Simulation summary

Compound & Case & Method & Remark & Result \\
\hline
decomposition of surface-bound CH2CHCO to surface-bound CHCHCO and hydrogen adatom on Rh(111) & - & harmonic transition-state theory on r2SCAN+rVV10//rev-vdW-DF2 & the same calculation in rev-vdW-DF2 missed its lab check on barriers; the slab's lower magnetic state isn't used & log10 k_fwd (s⁻¹) at 200 °C 9.5; log10 k_fwd (s⁻¹) at 300 °C 10.1; log10 k_fwd (s⁻¹) at 400 °C 10.6; lg(k_rev/s⁻¹) at 300 °C, site-normalised, unit coverages 7.7 \\
reaction HfCl* + H* → Hf* + HCl* on Si-terminated HfSi(210) (axes b < c < a) & - & harmonic transition-state theory on r2SCAN+rVV10//rev-vdW-DF2 & the same calculation in rev-vdW-DF2 missed its lab check on barriers; freeing the products takes more than this barrier; no saddle, and the path may rise further; a reactant or product has no intact minimum & 200 °C forward rate constant per site at unit coverages, log10(k/s⁻¹) -15.7; 300 °C forward rate constant per site at unit coverages, log10(k/s⁻¹) -10.4; 400 °C forward rate constant per site at unit coverages, log10(k/s⁻¹) -6.7 \\
decomposition of surface-bound CH3CNHC to surface-bound CH3CNC and hydrogen adatom on Ru(0001) & - & harmonic transition-state theory on r2SCAN+rVV10//rev-vdW-DF2 & the same calculation in rev-vdW-DF2 missed its lab check on barriers & log10 k_fwd (s⁻¹) at 200 °C 1.6; log10 k_fwd (s⁻¹) at 300 °C 3.6; log10 k_fwd (s⁻¹) at 400 °C 5.1; lg(k_rev/s⁻¹) at 300 °C, site-normalised, unit coverages 0.3 \\
the reaction SiBr2Cl* → SiBr2* + Cl* on Si-terminated TaSi2(10-12) & - & harmonic transition-state theory on optB88-vdW//rev-vdW-DF2 & the same calculation in rev-vdW-DF2 missed its lab check on barriers & log10 k_fwd (s⁻¹) at 200 °C 11.0; log10 k_fwd (s⁻¹) at 300 °C 11.2; log10 k_fwd (s⁻¹) at 400 °C 11.4; lg(k_rev/s⁻¹) at 300 °C, site-normalised, unit coverages 9.7 \\
elementary step *MoF4 → *MoF3 + *F on tetragonal-phase MoSi2(110) with mixed Mo/Si termination & - & harmonic transition-state theory on RPBE//rev-vdW-DF2 & - & log10 k_fwd (s⁻¹) at 200 °C 4.6; log10 k_fwd (s⁻¹) at 300 °C 6.0; log10 k_fwd (s⁻¹) at 400 °C 7.0; lg(k_rev/s⁻¹) at 300 °C, site-normalised, unit coverages 5.5 \\
Ti(CH3)_ad → Ti(CH2)_ad + H_ad on TiSi2(021) (C49 phase, Si termination, axes b > c > a) & - & harmonic transition-state theory on rev-vdW-DF2 & this method missed its lab check on barriers; the barrier may be too low, as DFT didn't follow the whole path & log10 k_fwd (s⁻¹) at 200 °C 4.5; log10 k_fwd (s⁻¹) at 300 °C 5.9; log10 k_fwd (s⁻¹) at 400 °C 6.9; lg(k_rev/s⁻¹) at 300 °C, site-normalised, unit coverages 6.2 \\
Langmuir–Hinshelwood step N(CH3)2* + HCOOH* → HN(CH3)2* + HCOO* on Mo(110) & - & harmonic transition-state theory on RPBE//rev-vdW-DF2 & - & 200 °C forward rate constant per site at unit coverages, log10(k/s⁻¹) 7.1; 300 °C forward rate constant per site at unit coverages, log10(k/s⁻¹) 8.2; 400 °C forward rate constant per site at unit coverages, log10(k/s⁻¹) 8.9; lg(k_rev/s⁻¹) at 300 °C, site-normalised, unit coverages 3.3 \\
the reaction SiCl2N(C(CH3)(NCH(CH3)2))(CH(CH3)2)* → SiClN(C(CH3)(NCH(CH3)2))(CH(CH3)2)* + Cl* on Si-terminated NiSi2(111) & - & harmonic transition-state theory on rev-vdW-DF2 & this method missed its lab check on barriers & log10 k_fwd (s⁻¹) at 200 °C 9.1; log10 k_fwd (s⁻¹) at 300 °C 9.6; log10 k_fwd (s⁻¹) at 400 °C 9.9; lg(k_rev/s⁻¹) at 300 °C, site-normalised, unit coverages 6.4 \\
dissociation step Al(N(CH3)2)F_ads → Al(N(CH3)2)_ads + F_ads at the Al/Rh-terminated (110) face of RhAl & - & harmonic transition-state theory on optB88-vdW//rev-vdW-DF2 & the same calculation in rev-vdW-DF2 missed its lab check on barriers & log10 k_fwd (s⁻¹) at 200 °C 2.1; log10 k_fwd (s⁻¹) at 300 °C 4.2; log10 k_fwd (s⁻¹) at 400 °C 5.6; lg(k_rev/s⁻¹) at 300 °C, site-normalised, unit coverages 11.5 \\
elementary step AlH(CH3)2* → AlH(CH3)* + CH3* over the Al termination of θ-CuAl2(001) in the presence of 6.8 preadsorbed CH3 species per nm² & lateral cell area: 1.46 nm² & harmonic transition-state theory on rev-vdW-DF2 & this method missed its lab check on clean surfaces' barriers; the surface itself rearranges; the layer rearranges into a higher form than its reference, and a lower one may exist; the saddle has no imaginary mode on a rigid slab & log10 k_fwd (s⁻¹) at 200 °C 6.7; log10 k_fwd (s⁻¹) at 300 °C 7.7; log10 k_fwd (s⁻¹) at 400 °C 8.4; lg(k_rev/s⁻¹) at 300 °C, site-normalised, unit coverages 9.7 \\
dissociation of adsorbed SiICH2CHCH2 into adsorbed SiCH2CHCH2 and an adsorbed I atom on Si-terminated PtSi(011) (axes b < a < c) & - & harmonic transition-state theory on RPBE//rev-vdW-DF2 & - & log10 k_fwd (s⁻¹) at 200 °C 8.0; log10 k_fwd (s⁻¹) at 300 °C 8.8; log10 k_fwd (s⁻¹) at 400 °C 9.4; lg(k_rev/s⁻¹) at 300 °C, site-normalised, unit coverages 5.4 \\
Al(N(CH3)2)2(Me-amd)* → Al(N(CH3)2)(Me-amd)* + N(CH3)2* on the Al/Co-terminated CoAl(110) surface & Me-amd: N,N'-dimethylacetamidinate & harmonic transition-state theory on rev-vdW-DF2 & this method missed its lab check on barriers; the program warned about an electronic state; a lower path, on which other bonds change too, may exist & log10 k_fwd (s⁻¹) at 200 °C 6.3; log10 k_fwd (s⁻¹) at 300 °C 7.3; log10 k_fwd (s⁻¹) at 400 °C 8.1; lg(k_rev/s⁻¹) at 300 °C, site-normalised, unit coverages -0.2; log10 γ at 300 °C, γ = reaction probability per gas-surface collision 0.0 \\
reaction cod* → cyclo[CH2CH2CHCHCH2CHCHCH]* + H* on Cu(111) & cod: 1,5-cyclooctadiene & harmonic transition-state theory on RPBE//rev-vdW-DF2 & the reactant is unbound in this method, so this means little & log10 k_fwd (s⁻¹) at 200 °C 0.6; log10 k_fwd (s⁻¹) at 300 °C 2.7; log10 k_fwd (s⁻¹) at 400 °C 4.2 \\
dissociation of adsorbed CH3C(CH)OH into adsorbed CH3C(CH)O and an adsorbed H atom on Si-terminated MnP-type RhSi(011) (axes b < a < c) & - & harmonic transition-state theory on r2SCAN+rVV10//rev-vdW-DF2 & the same calculation in rev-vdW-DF2 missed its lab check on barriers & log10 k_fwd (s⁻¹) at 200 °C 8.8; log10 k_fwd (s⁻¹) at 300 °C 9.4; log10 k_fwd (s⁻¹) at 400 °C 9.8; lg(k_rev/s⁻¹) at 300 °C, site-normalised, unit coverages 0.9 \\
reaction Ta(N(CH3)2)(NH2)* → Ta(HN(CH3)2)(NH)* on N-terminated ε-TaN(10-11) & - & harmonic transition-state theory on RPBE//rev-vdW-DF2 & - & log10 k_fwd (s⁻¹) at 200 °C -1.0; log10 k_fwd (s⁻¹) at 300 °C 1.6; log10 k_fwd (s⁻¹) at 400 °C 3.4; log10 of the reverse rate constant in s⁻¹ at 300 °C 2.9 \\
the reaction SiH3CH3* → CH3* + SiH3* on Si-terminated Mo3Si(110) & - & harmonic transition-state theory on optB88-vdW//rev-vdW-DF2 & the same calculation in rev-vdW-DF2 missed its lab check on barriers & log10 k_fwd (s⁻¹) at 200 °C 2.4; log10 k_fwd (s⁻¹) at 300 °C 4.2; log10 k_fwd (s⁻¹) at 400 °C 5.4; lg(k_rev/s⁻¹) at 300 °C, site-normalised, unit coverages 5.0; log10 γ at 300 °C, γ = reaction probability per gas-surface collision -1.5 \\
carbon-depositing step CH3C* → CH3* + C* on mixed aluminum/nickel-terminated NiAl(110) & - & harmonic transition-state theory on r2SCAN+rVV10//rev-vdW-DF2 & the same calculation in rev-vdW-DF2 missed its lab check on barriers & log10 k_fwd (s⁻¹) at 200 °C -1.4; log10 k_fwd (s⁻¹) at 300 °C 1.2; log10 k_fwd (s⁻¹) at 400 °C 3.0; lg(k_rev/s⁻¹) at 300 °C, site-normalised, unit coverages 5.3 \\
splitting of surface-bound C6H6 into surface-bound cyclo[CCHCHCHCHCH] and one H adatom on the (211) face of iridium & - & harmonic transition-state theory on rev-vdW-DF2 & this method missed its lab check on barriers & log10 k_fwd (s⁻¹) at 200 °C 2.3; log10 k_fwd (s⁻¹) at 300 °C 4.3; log10 k_fwd (s⁻¹) at 400 °C 5.7; lg(k_rev/s⁻¹) at 300 °C, site-normalised, unit coverages 3.8; log10 γ at 300 °C, γ = reaction probability per gas-surface collision 0.0 \\
reaction Ti(CH3CH(CH2)CH3)I3* + H* → TiI3* + CH3CH(CH3)CH3* on Al-terminated γ-TiAl(110) & - & harmonic transition-state theory on rev-vdW-DF2 & this method missed its lab check on barriers; a lower path, on which other bonds change too, may exist & 200 °C forward rate constant per site at unit coverages, log10(k/s⁻¹) -1.6; 300 °C forward rate constant per site at unit coverages, log10(k/s⁻¹) 1.2; 400 °C forward rate constant per site at unit coverages, log10(k/s⁻¹) 3.1; lg(k_rev/s⁻¹) at 300 °C, site-normalised, unit coverages -1.9 \\
CoH* → Co* + H* on CoSi(100) (Co/Si termination) & - & harmonic transition-state theory on RPBE//rev-vdW-DF2 & - & log10 k_fwd (s⁻¹) at 200 °C 8.6; log10 k_fwd (s⁻¹) at 300 °C 9.5; log10 k_fwd (s⁻¹) at 400 °C 10.1 \\
the reaction RuF2* + H* → RuF* + HF* on Ru/Si-terminated CsCl-type RuSi(110) & - & harmonic transition-state theory on RPBE//rev-vdW-DF2 & - & 200 °C forward rate constant per site at unit coverages, log10(k/s⁻¹) 7.5; 300 °C forward rate constant per site at unit coverages, log10(k/s⁻¹) 8.5; 400 °C forward rate constant per site at unit coverages, log10(k/s⁻¹) 9.2; lg(k_rev/s⁻¹) at 300 °C, site-normalised, unit coverages 3.5 \\
step Ni(CH3NC(CH3)NCH2)* → Ni* + CH3NC(CH3)NCH2* on the (111) face of NiSi, Ni/Si-terminated & - & harmonic transition-state theory on rev-vdW-DF2 & this method missed its lab check on barriers; the saddle has no imaginary mode on a rigid slab & log10 k_fwd (s⁻¹) at 200 °C 3.2; log10 k_fwd (s⁻¹) at 300 °C 4.7; log10 k_fwd (s⁻¹) at 400 °C 5.7; lg(k_rev/s⁻¹) at 300 °C, site-normalised, unit coverages 7.0 \\
WCl5* + SiCl3* -> WCl4* + SiCl4* on Si-terminated tetragonal WSi2 (112) & - & harmonic transition-state theory on optB88-vdW//rev-vdW-DF2 & the same calculation in rev-vdW-DF2 missed its lab check on barriers; the saddle is mainly another motion than the bond's breaking; a reactant or product has no intact minimum; further bonds break past the saddle & 200 °C forward rate constant per site at unit coverages, log10(k/s⁻¹) -2.5; 300 °C forward rate constant per site at unit coverages, log10(k/s⁻¹) -0.1; 400 °C forward rate constant per site at unit coverages, log10(k/s⁻¹) 1.5 \\
formation of Al* and H* from AlH* on an Al3Ti(110) slab with Al termination & - & harmonic transition-state theory on rev-vdW-DF2 & this method missed its lab check on barriers & log10 k_fwd (s⁻¹) at 200 °C 6.3; log10 k_fwd (s⁻¹) at 300 °C 7.5; log10 k_fwd (s⁻¹) at 400 °C 8.3; lg(k_rev/s⁻¹) at 300 °C, site-normalised, unit coverages 8.3 \\